Relaxed structures from a DFT study of interstitial O near the interface of SiO2 on Si(001)

They can include metastable forms and reference structures, such as a clean host or a free molecule. Learned potentials proposed many of the starting structures, and made any amorphous part.

A periodic cell (H6O87Si166, charge +1, net moment 1 μB), relaxed in r2SCAN:
259
Lattice="12.1738 0 0 0 12.1738 0 -0.3008 0.1299 29.8115" pbc="T T T"
O 0.958 8.331 0.017
O 5.966 6.071 0.119
Si 9.351 11.248 0.127
O 3.805 1.394 0.236
Si 2.454 8.953 0.405
Si 2.254 0.931 0.546
O 10.399 10.074 0.489
Si 4.478 5.555 0.641
Si 11.717 7.676 0.633
Si 7.103 10.571 0.633
Si 5.288 1.929 0.702
Si 11.892 3.911 0.735
Si 7.456 6.618 0.678
Si 9.544 3.279 0.902
O 9.879 0.287 1.048
Si 2.311 10.986 1.7
Si 3.506 7.342 1.837
Si 6.103 0.082 1.936
Si 7.189 8.592 1.939
Si 10.891 9.429 1.935
Si 1.097 2.44 1.962
Si 8.399 4.963 2.045
Si 12.088 5.868 1.998
Si 4.808 3.74 2.084
Si 9.648 1.393 2.234
Si 5.311 8.012 3.247
Si 0.498 10.419 3.169
Si 4.161 11.565 3.155
Si 2.903 3.143 3.322
Si 1.748 6.645 3.265
Si 9.021 9.094 3.34
Si 7.788 0.691 3.447
Si 6.628 4.285 3.422
Si 10.23 5.557 3.395
Si 11.564 1.79 3.464
Si 3.528 1.223 4.577
Si 1.105 8.553 4.557
Si 4.734 9.806 4.64
Si 10.855 3.684 4.712
Si 2.338 4.918 4.735
Si 5.968 6.179 4.653
Si 8.424 10.963 4.684
Si 12.105 12.112 4.734
Si 7.184 2.482 4.804
Si 9.628 7.345 4.772
Si 1.756 0.614 6.028
Si 5.307 1.841 6.033
Si 4.175 5.532 6.047
Si 11.498 7.976 6.027
Si 2.909 9.163 5.982
Si 6.573 10.372 6.021
Si 9.04 3.079 6.093
Si 0.496 4.314 6.062
Si 7.775 6.735 6.067
Si 10.239 11.563 6.059
Si 9.644 1.235 7.413
Si 1.115 2.458 7.382
Si 4.743 3.681 7.394
Si 8.398 4.908 7.429
Si 12.069 6.144 7.406
Si 3.537 7.358 7.389
Si 7.174 8.557 7.417
Si 10.854 9.759 7.43
Si 2.333 10.97 7.394
Si 5.958 12.199 7.39
Si 7.79 0.644 8.74
Si 11.465 1.867 8.758
Si 2.924 3.084 8.753
Si 6.563 4.282 8.766
Si 10.24 5.53 8.764
Si 1.722 6.734 8.757
Si 5.357 7.944 8.777
Si 9.012 9.137 8.773
Si 0.503 10.402 8.769
Si 4.141 11.581 8.76
Si 12.069 0.06 10.13
Si 3.526 1.252 10.107
Si 7.189 2.467 10.116
Si 10.866 3.703 10.122
Si 2.333 4.907 10.122
Si 5.949 6.101 10.145
Si 1.091 8.555 10.103
Si 4.748 9.77 10.128
Si 8.394 10.987 10.088
Si 9.604 7.309 10.156
Si 10.211 11.605 11.435
Si 1.709 0.676 11.503
Si 5.352 1.857 11.457
Si 9.017 3.112 11.458
Si 0.535 4.291 11.492
Si 4.128 5.51 11.528
Si 7.775 6.685 11.526
Si 11.454 7.93 11.477
Si 2.908 9.148 11.46
Si 6.575 10.403 11.465
Si 9.6 1.269 12.768
Si -0.054 6.115 12.841
Si 7.144 8.562 12.799
Si 10.8 9.771 12.777
Si 2.29 10.971 12.786
Si 5.953 12.228 12.831
Si 1.14 2.499 12.916
Si 4.755 3.653 12.853
Si 8.402 4.861 12.927
Si 3.488 7.357 12.87
Si 11.396 1.86 14.14
Si 8.957 9.202 14.13
Si 0.455 10.344 14.121
Si 4.101 11.563 14.143
Si 7.777 0.759 14.162
Si 10.319 5.519 14.196
Si 5.324 8.008 14.185
Si 3.015 3.036 14.315
Si 6.524 4.239 14.286
Si 1.712 6.721 14.306
Si 9.695 7.409 15.446
Si 8.336 11.077 15.426
Si 12.015 12.18 15.433
Si 10.695 3.605 15.55
Si 5.976 6.203 15.485
Si 3.556 1.114 15.63
Si 2.566 4.94 15.642
Si 1.02 8.582 15.603
Si 4.72 9.807 15.581
Si 7.043 2.386 15.754
O 11.9 3.597 16.674
Si 7.921 6.609 16.677
Si 10.227 11.455 16.742
Si 1.72 0.202 16.813
Si 6.423 10.928 16.78
Si 8.743 3.545 16.892
Si 11.205 8.479 16.916
Si 2.772 9.441 16.894
Si 5.493 1.018 17.008
Si 4.347 5.653 17.049
Si 1.009 4.404 17.237
O 8.212 5.077 17.166
O 10.68 9.972 17.275
O 2.248 10.918 17.382
O 0.552 5.885 17.7
H 4.814 4.429 17.769
H 9.969 0.164 17.909
O 7.812 7.638 17.932
O 1.23 1.027 18.125
O 3.039 8.504 18.225
O 6.912 10.187 18.172
O 9.185 3.094 18.402
O 11.276 7.841 18.412
O 1.519 3.615 18.559
Si 4.127 7.377 18.697
Si 7.025 8.712 18.841
O 10.442 5.401 18.924
Si 11.726 6.368 18.877
O 5.517 8.159 18.999
Si 1.718 2.139 19.188
Si 4.735 1.222 19.273
O 3.299 1.968 19.444
Si 9.698 4.116 19.566
O 4.553 11.882 19.872
O 5.768 2.065 20.187
O 0.378 6.384 20.238
O 3.725 6.755 20.163
O 7.841 8.832 20.224
O 10.783 3.337 20.437
O 8.464 4.665 20.433
O 0.84 1.943 20.529
H 2.22 11.085 20.518
O 6.094 5.728 20.765
O 8.112 1.523 21.148
O 8.714 11.158 21.125
Si 3.549 11.348 21.064
O 10.657 0.821 21.199
Si 11.566 2.171 21.21
H 2.402 8.007 21.207
Si 4.733 6.347 21.395
Si 6.64 2.041 21.548
Si 7.307 4.951 21.503
Si 8.107 9.722 21.552
Si 9.162 0.422 21.69
Si 0.509 6.975 21.727
O 4.142 9.995 21.719
O 1.692 8.063 21.853
O 6.762 3.551 22.11
O 11.286 7.681 22.099
O 3.46 0.315 22.21
O 5.118 7.66 22.245
O 4.027 5.218 22.306
O 6.688 9.858 22.304
O 9.157 9.063 22.568
Si 5.236 9.228 22.616
O 5.941 1.109 22.686
O 11.77 2.684 22.728
O 0.742 5.687 22.677
O 7.795 5.876 22.742
Si 4.402 1.135 23.228
O 3.92 2.671 23.168
O 9.972 4.602 23.224
O 9.047 0.463 23.305
Si 10.359 8.266 23.267
Si 3.883 4.221 23.574
Si 10.99 3.525 23.868
Si 8.943 5.675 23.867
Si 1.072 5.296 24.199
O 9.714 7.063 24.15
O 5 9.42 24.216
O 2.455 4.489 24.269
O 11.269 9.176 24.257
O 11.321 0.25 24.477
Si 9.861 0.925 24.611
O 4.279 0.465 24.707
O 10.075 2.521 24.741
O 5.037 4.509 24.683
O -0.094 4.314 24.768
O 1.721 12.002 24.98
O 1.156 6.651 25.062
O 4.802 7.049 25.15
O 8.346 5.119 25.256
Si 5.442 8.496 25.474
O 7.07 8.48 25.63
Si 0.242 12.164 25.619
Si 3.112 0.113 25.774
O 9.086 0.449 25.925
Si 4.931 5.611 25.864
Si 11.184 9.394 25.868
O 9.594 9.436 26.151
O -0.228 10.763 26.326
Si 1.124 7.381 26.497
O 2.267 8.529 26.516
O 0.325 1.327 26.573
Si 8.071 9.268 26.641
Si 7.731 5.076 26.74
O 11.872 8.144 26.657
O 3.332 11.014 26.745
O 2.924 1.403 26.753
O 3.654 5.247 26.766
O 6.254 5.728 26.775
O 7.449 10.754 26.825
O 4.826 8.968 26.903
O 7.462 3.55 27.189
Si 8.273 12.097 27.192
Si 3.332 9.486 27.263
Si 1.563 1.935 27.462
O 1.738 3.555 27.632
O 1.381 6.223 27.625
O 7.254 1.032 27.762
Si 2.465 5.011 27.819
O 8.717 5.883 27.751
O 8.152 8.483 28.054
Si 7.274 2.513 28.401
O 9.311 11.737 28.382
Si 8.726 7.15 28.791
O 1.267 1.218 28.893
O 3.015 9.392 28.856
H -0.175 4.278 29.14
O 5.882 2.615 29.246
H 6.012 10.489 29.204
O 3.156 5.151 29.284
O 10.258 7.413 29.328
O 8.546 2.782 29.36

A periodic cell (H6O87Si166), relaxed in r2SCAN:
259
Lattice="12.1738 0 0 0 12.1738 0 -0.3008 0.1299 29.8115" pbc="T T T"
O 0.968 8.338 0.004
O 5.967 6.081 0.105
Si 9.356 11.261 0.108
O 3.809 1.399 0.219
Si 2.465 8.96 0.399
Si 2.258 0.933 0.535
O 10.404 10.088 0.472
Si 4.48 5.56 0.637
Si 11.729 7.687 0.629
Si 7.109 10.579 0.62
Si 5.291 1.932 0.691
Si 11.9 3.921 0.726
Si 7.46 6.624 0.661
Si 9.553 3.288 0.888
O 9.878 0.297 1.037
Si 2.314 10.993 1.678
Si 3.511 7.349 1.822
Si 6.106 0.089 1.921
Si 1.104 2.444 1.943
Si 7.195 8.599 1.921
Si 10.897 9.441 1.918
Si 8.404 4.972 2.03
Si 12.093 5.878 1.983
Si 4.816 3.745 2.067
Si 9.651 1.405 2.222
Si 4.162 11.574 3.143
Si 5.316 8.023 3.235
Si 0.5 10.433 3.159
Si 2.907 3.154 3.309
Si 1.753 6.655 3.257
Si 9.025 9.107 3.326
Si 7.789 0.703 3.435
Si 11.57 1.8 3.45
Si 6.632 4.297 3.409
Si 10.234 5.568 3.383
Si 1.104 8.564 4.538
Si 3.526 1.233 4.558
Si 5.975 6.192 4.638
Si 4.734 9.816 4.625
Si 10.856 3.694 4.694
Si 2.346 4.93 4.719
Si 8.422 10.974 4.668
Si 12.103 12.124 4.721
Si 7.184 2.495 4.79
Si 9.63 7.357 4.757
Si 1.757 0.626 6.015
Si 5.307 1.851 6.02
Si 0.499 4.325 6.045
Si 4.18 5.545 6.035
Si 11.497 7.99 6.016
Si 2.907 9.172 5.967
Si 6.572 10.384 6.011
Si 10.235 11.575 6.048
Si 9.042 3.088 6.08
Si 7.777 6.75 6.059
Si 5.956 0.036 7.379
Si 9.637 1.246 7.404
Si 1.113 2.472 7.365
Si 4.748 3.693 7.379
Si 8.401 4.918 7.415
Si 12.069 6.154 7.388
Si 3.537 7.369 7.373
Si 7.175 8.573 7.409
Si 10.848 9.774 7.419
Si 2.328 10.981 7.377
Si 7.785 0.657 8.742
Si 11.464 1.878 8.743
Si 2.925 3.098 8.736
Si 1.719 6.748 8.743
Si 4.139 11.59 8.745
Si 6.568 4.287 8.759
Si 10.239 5.543 8.752
Si 5.352 7.955 8.766
Si 9.008 9.162 8.772
Si 0.499 10.417 8.757
Si 12.066 0.076 10.12
Si 3.522 1.264 10.087
Si 7.187 2.479 10.127
Si 10.857 3.71 10.108
Si 2.327 4.918 10.105
Si 5.95 6.109 10.13
Si 9.598 7.324 10.141
Si 1.083 8.569 10.088
Si 4.747 9.782 10.115
Si 8.393 11.011 10.102
Si 2.898 9.172 11.44
Si 10.219 11.643 11.447
Si 1.715 0.688 11.487
Si 5.334 1.862 11.46
Si 9.023 3.12 11.472
Si 0.528 4.295 11.476
Si 4.12 5.515 11.513
Si 7.771 6.697 11.514
Si 11.441 7.952 11.461
Si 6.563 10.415 11.467
Si 5.945 0.065 12.839
Si 9.637 1.305 12.814
Si -0.091 6.116 12.808
Si 3.506 7.376 12.837
Si 7.146 8.569 12.795
Si 10.8 9.797 12.77
Si 2.296 10.993 12.78
Si 1.135 2.504 12.904
Si 4.737 3.671 12.861
Si 8.4 4.882 12.922
Si 8.955 9.23 14.117
Si 0.461 10.373 14.101
Si 7.783 0.767 14.154
Si 11.447 1.897 14.214
Si 10.31 5.52 14.208
Si 1.671 6.756 14.246
Si 5.321 8.011 14.18
Si 4.093 11.583 14.16
Si 6.516 4.237 14.276
Si 2.972 3.024 14.358
Si 9.679 7.434 15.425
Si 8.332 11.093 15.435
Si 2.66 5.054 15.516
Si 5.907 6.175 15.477
Si -0.141 12.178 15.466
Si 10.844 3.684 15.612
Si 1.018 8.594 15.555
Si 4.732 9.807 15.579
Si 3.537 1.109 15.691
Si 7.069 2.398 15.731
Si 7.902 6.627 16.653
Si 6.416 10.951 16.788
Si 10.228 11.451 16.751
Si 1.722 0.116 16.885
Si 8.77 3.537 16.908
Si 11.226 8.475 16.887
Si 2.794 9.36 16.854
Si 5.505 1.057 17.024
O 8.291 5.106 17.036
Si 4.284 5.601 17.115
O 10.679 9.958 17.259
O 2.272 10.819 17.356
Si 0.067 4.006 17.509
H 4.751 4.323 17.72
O 0.327 5.615 17.675
H 9.976 0.149 17.925
O 1.488 3.277 17.896
O 7.791 7.654 17.902
O 3.027 8.416 18.187
O 6.895 10.199 18.177
O 1.244 0.74 18.308
O 8.898 3.106 18.448
O 11.458 7.864 18.366
O 11.239 3.466 18.605
Si 4.131 7.35 18.733
Si 7.019 8.72 18.834
Si 11.709 6.365 18.909
O 5.51 8.157 18.978
Si 1.648 2.118 19.053
O 10.308 5.654 19.199
Si 4.661 1.297 19.266
O 3.241 2.097 19.368
Si 9.815 4.074 19.512
O 4.423 11.948 19.821
O 5.696 2.089 20.211
O 0.518 6.407 20.181
O 3.75 6.751 20.202
O 7.839 8.842 20.208
O 8.421 4.644 20.295
O 0.761 2.215 20.402
H 2.185 11.029 20.61
O 10.452 3.371 20.843
O 6.115 5.724 20.776
O 8.075 1.427 21.062
O 8.813 11.127 21.131
Si 3.528 11.368 21.075
O 10.71 0.828 21.164
Si 11.524 2.255 21.226
H 2.462 8.022 21.247
Si 7.378 4.917 21.43
Si 4.785 6.352 21.425
Si 6.654 2.029 21.519
Si 8.163 9.71 21.542
Si 9.207 0.432 21.643
Si 0.586 6.94 21.702
O 4.225 10.049 21.702
O 1.747 8.048 21.89
O 6.815 3.527 22.09
O 11.349 7.617 22.087
O 3.452 0.344 22.213
O 5.16 7.693 22.237
O 6.759 9.867 22.324
O 4.073 5.243 22.35
O 9.211 8.999 22.518
O 0.824 5.643 22.645
Si 5.293 9.258 22.612
O 5.957 1.094 22.667
O 7.867 5.83 22.698
O 11.871 2.629 22.776
Si 4.429 1.14 23.222
O 3.967 2.681 23.186
Si 10.409 8.216 23.239
O 9.08 0.537 23.26
O 10.051 4.585 23.286
Si 3.942 4.226 23.601
Si 11.072 3.498 23.889
Si 8.982 5.646 23.85
O 9.745 7.043 24.142
Si 1.131 5.288 24.184
O 11.298 9.152 24.228
O 5.028 9.436 24.209
O 2.521 4.5 24.303
O 11.329 0.203 24.463
Si 9.891 0.927 24.59
O 4.303 0.455 24.697
O 5.095 4.506 24.712
O 10.16 2.505 24.784
O -0.011 4.301 24.781
O 1.188 6.664 25.021
O 1.743 11.991 24.958
O 4.823 7.053 25.142
O 8.346 5.127 25.243
Si 5.462 8.502 25.464
O 7.089 8.485 25.616
Si 0.262 12.142 25.598
Si 11.206 9.377 25.836
Si 3.13 12.28 25.758
O 9.085 0.435 25.884
Si 4.965 5.623 25.876
O 9.617 9.439 26.125
O -0.194 10.737 26.306
Si 1.143 7.373 26.467
O 2.283 8.523 26.507
O 0.345 1.308 26.552
O 11.886 8.125 26.63
Si 8.095 9.27 26.623
O 2.94 1.394 26.736
Si 7.751 5.088 26.73
O 3.345 11.008 26.733
O 3.69 5.255 26.78
O 6.284 5.763 26.791
O 7.468 10.753 26.817
O 4.842 8.969 26.893
O 7.463 3.565 27.182
Si 8.287 12.104 27.167
Si 3.345 9.482 27.254
Si 1.578 1.925 27.444
O 1.762 3.546 27.615
O 1.393 6.208 27.59
O 7.268 1.042 27.733
O 8.748 5.882 27.744
Si 2.482 5.006 27.808
O 8.178 8.484 28.035
Si 7.281 2.519 28.386
O 9.322 11.757 28.365
Si 8.743 7.152 28.779
O 3.028 9.392 28.847
O 1.275 1.216 28.876
H -0.169 4.294 29.13
O 5.889 2.611 29.233
H 6.016 10.497 29.191
O 8.552 2.786 29.347
O 3.151 5.154 29.283
O 10.27 7.421 29.323

A periodic cell (H6O87Si166, charge -2), relaxed in r2SCAN:
259
Lattice="12.1738 0 0 0 12.1738 0 -0.3008 0.1299 29.8115" pbc="T T T"
O 0.956 8.335 -0.001
O 5.962 6.075 0.103
Si 9.346 11.257 0.117
O 3.807 1.399 0.213
Si 2.455 8.955 0.397
Si 2.257 0.929 0.541
O 10.401 10.091 0.475
Si 4.474 5.556 0.637
Si 11.717 7.684 0.63
Si 7.101 10.574 0.63
Si 5.288 1.933 0.692
Si 11.895 3.916 0.73
Si 7.454 6.615 0.669
Si 9.548 3.287 0.895
O 9.868 0.302 1.031
Si 2.312 10.988 1.68
Si 3.504 7.345 1.821
Si 6.102 0.091 1.925
Si 1.103 2.441 1.946
Si 7.191 8.592 1.927
Si 10.894 9.438 1.922
Si 8.398 4.968 2.038
Si 12.086 5.876 1.983
Si 4.811 3.743 2.07
Si 9.648 1.403 2.228
Si 4.158 11.574 3.149
Si 5.309 8.02 3.239
Si 0.497 10.43 3.162
Si 2.903 3.152 3.314
Si 1.747 6.654 3.26
Si 9.023 9.105 3.331
Si 7.787 0.703 3.441
Si 6.625 4.295 3.416
Si 10.229 5.567 3.388
Si 11.567 1.798 3.454
Si 1.101 8.563 4.545
Si 3.522 1.234 4.566
Si 5.969 6.191 4.645
Si 4.731 9.816 4.629
Si 10.853 3.693 4.7
Si 2.342 4.93 4.724
Si 8.419 10.973 4.674
Si 12.103 12.122 4.726
Si 7.181 2.495 4.796
Si 9.627 7.356 4.762
Si 1.754 0.626 6.024
Si 5.304 1.852 6.028
Si 4.175 5.546 6.044
Si 11.495 7.989 6.024
Si 2.904 9.174 5.975
Si 6.569 10.384 6.017
Si 9.038 3.089 6.088
Si 0.495 4.325 6.052
Si 7.773 6.751 6.064
Si 10.236 11.574 6.053
Si 5.955 0.038 7.386
Si 9.638 1.245 7.408
Si 1.11 2.474 7.375
Si 4.743 3.694 7.39
Si 8.396 4.92 7.424
Si 12.068 6.154 7.399
Si 3.533 7.372 7.383
Si 7.171 8.573 7.415
Si 10.848 9.773 7.426
Si 2.329 10.983 7.387
Si 7.787 0.66 8.746
Si 2.92 3.102 8.749
Si 11.46 1.882 8.754
Si 6.563 4.293 8.77
Si 10.235 5.544 8.76
Si 1.718 6.748 8.756
Si 5.351 7.957 8.775
Si 9.005 9.162 8.777
Si 0.499 10.415 8.766
Si 4.141 11.595 8.757
Si 12.065 0.076 10.126
Si 3.523 1.268 10.1
Si 7.188 2.48 10.13
Si 10.858 3.717 10.121
Si 2.328 4.922 10.124
Si 5.938 6.113 10.147
Si 9.595 7.328 10.147
Si 1.087 8.571 10.105
Si 4.745 9.785 10.126
Si 8.392 11.012 10.108
Si 1.707 0.694 11.496
Si 5.338 1.882 11.465
Si 9.016 3.133 11.481
Si 0.524 4.305 11.492
Si 4.119 5.519 11.539
Si 7.767 6.699 11.519
Si 11.44 7.946 11.468
Si 2.912 9.157 11.46
Si 6.566 10.415 11.476
Si 10.216 11.649 11.456
Si 5.942 0.075 12.834
Si 9.638 1.318 12.822
Si -0.078 6.132 12.832
Si 7.14 8.567 12.808
Si 10.799 9.795 12.772
Si 2.292 10.989 12.778
Si 1.153 2.515 12.913
Si 4.725 3.663 12.883
Si 8.395 4.894 12.942
Si 3.468 7.365 12.881
Si 8.96 9.219 14.122
Si 0.463 10.356 14.107
Si 7.773 0.785 14.155
Si 11.444 1.942 14.207
Si 10.317 5.513 14.208
Si 5.321 7.987 14.187
Si 4.09 11.589 14.154
Si 6.509 4.258 14.29
Si 1.692 6.681 14.291
Si 2.963 3.108 14.356
Si 9.696 7.427 15.439
Si 8.323 11.097 15.415
Si -0.143 12.197 15.418
Si 5.899 6.177 15.537
Si 3.522 1.147 15.64
Si 1.018 8.569 15.564
Si 4.721 9.804 15.563
Si 7.076 2.417 15.747
Si 10.862 3.708 15.655
Si 2.221 4.882 15.744
Si 7.909 6.617 16.64
Si 10.226 11.485 16.703
Si 1.717 0.154 16.832
Si 6.406 10.943 16.766
Si 8.81 3.541 16.897
Si 11.225 8.503 16.9
Si 2.779 9.389 16.855
Si 5.488 1.048 16.986
Si 4.157 5.586 16.998
O 8.32 5.108 17.075
O 10.672 9.999 17.22
O 2.267 10.865 17.347
Si 0.295 4.185 17.424
H 4.687 4.386 17.718
O 0.335 5.814 17.712
H 9.972 0.193 17.872
O 7.835 7.662 17.893
O 1.204 0.841 18.213
O 1.599 3.426 18.155
O 3.035 8.471 18.204
O 6.879 10.187 18.161
O 9.001 3.094 18.432
O 11.374 7.967 18.427
O 11.345 3.66 18.496
Si 4.108 7.313 18.654
Si 7.003 8.698 18.797
O 5.509 8.106 18.919
Si 11.705 6.474 18.955
Si 1.669 2.119 19.094
Si 4.698 1.241 19.247
O 10.346 5.728 19.337
O 3.247 1.946 19.447
Si 9.929 4.098 19.449
O 4.545 11.885 19.844
O 5.72 2.067 20.19
O 0.572 6.561 20.192
O 3.766 6.737 20.16
O 7.79 8.831 20.202
O 8.481 4.59 20.285
O 0.782 2.09 20.452
H 2.233 11.045 20.535
O 6.15 5.711 20.738
O 10.529 3.327 20.768
Si 3.572 11.339 21.041
O 8.083 1.411 21.076
O 8.795 11.1 21.147
O 10.704 0.779 21.203
Si 11.538 2.197 21.224
H 2.46 8.148 21.331
Si 7.416 4.9 21.379
Si 4.802 6.329 21.359
Si 6.661 2.03 21.501
Si 8.128 9.684 21.529
Si 9.194 0.403 21.655
Si 0.614 6.989 21.73
O 4.188 9.988 21.693
O 1.823 8.02 22.039
O 6.824 3.528 22.068
O 11.38 7.683 22.106
O 3.478 0.292 22.206
O 5.177 7.648 22.225
O 4.097 5.21 22.296
O 6.733 9.856 22.329
O 9.169 8.966 22.52
O 0.774 5.651 22.639
Si 5.276 9.213 22.592
O 5.961 1.111 22.671
O 7.883 5.818 22.667
O 11.857 2.588 22.783
Si 4.428 1.127 23.202
O 3.933 2.66 23.17
Si 10.39 8.221 23.237
O 9.059 0.507 23.278
O 10.049 4.554 23.275
Si 3.939 4.216 23.55
Si 8.985 5.63 23.823
Si 11.069 3.471 23.881
O 9.762 7.019 24.131
Si 1.116 5.28 24.163
O 11.248 9.173 24.246
O 5.007 9.401 24.195
O 2.522 4.518 24.258
O 11.312 0.184 24.479
Si 9.876 0.913 24.594
O 4.293 0.453 24.69
O 5.082 4.484 24.683
O 10.154 2.49 24.792
O -0.007 4.275 24.771
O 1.168 6.647 25.02
O 1.727 11.978 24.963
O 4.807 7.03 25.142
O 8.346 5.122 25.226
Si 5.445 8.481 25.453
O 7.072 8.475 25.621
Si 0.249 12.129 25.608
Si 3.122 12.273 25.747
O 9.073 0.429 25.896
Si 4.952 5.591 25.852
Si 11.184 9.372 25.853
O 9.599 9.427 26.166
O -0.207 10.728 26.326
Si 1.131 7.361 26.459
O 2.266 8.518 26.496
O 0.335 1.296 26.56
O 11.874 8.114 26.63
Si 8.069 9.261 26.637
O 2.93 1.384 26.733
Si 7.749 5.077 26.71
O 3.34 11 26.723
O 3.682 5.219 26.763
O 6.271 5.729 26.77
O 7.447 10.748 26.822
O 4.825 8.953 26.883
O 7.478 3.554 27.175
Si 3.332 9.473 27.245
Si 8.272 12.096 27.175
Si 1.571 1.913 27.448
O 1.752 3.534 27.619
O 1.395 6.2 27.584
O 7.258 1.037 27.742
O 8.732 5.886 27.73
Si 2.479 4.993 27.802
O 8.138 8.475 28.049
Si 7.279 2.518 28.388
O 9.308 11.745 28.369
Si 8.726 7.145 28.782
O 3.013 9.385 28.836
O 1.273 1.202 28.879
H -0.18 4.287 29.132
O 5.884 2.617 29.228
H 6.014 10.496 29.196
O 3.154 5.148 29.272
O 10.255 7.423 29.317
O 8.547 2.786 29.351
